Computed values

Ca1 Mg2 Zn3 (P4/mmm); LDA (remark: doubtful: it includes the strain energy of another functional's geometry); formation enthalpy -0.12 eV/atom
Ca2Cd2SiGe (Imma); r²SCAN+D3(BJ)-ATM; V/N 23.1 Å³/atom